## the gas-phase dissociation MoMe2⁺ → MoMe⁺ + CH3
ωB97M-V//ωB97X-D3(BJ) results
remark: not checked against measurements
dissociation energy at 0 K: 2.20 eV

## gas-phase dissociation SiH2(py)⁺ → SiH(py)⁺ + H, py: pyridine
ωB97M-V//ωB97X-D3(BJ) results
remark: not checked against measurements
dissociation energy at 0 K: 2.41 eV

## gas-phase dissociation AsH2(iPr)⁺ → AsH2⁺ + iPr
ωB97M-V//ωB97X-D3(BJ) results
remark: not checked against measurements
dissociation energy at 0 K: 3.10 eV

## the gas-phase dissociation PtCl(CO)⁺ → Pt(CO)⁺ + Cl
ωB97M-V//ωB97X-D3(BJ) results
remark: not checked against measurements
dissociation energy at 0 K: 2.29 eV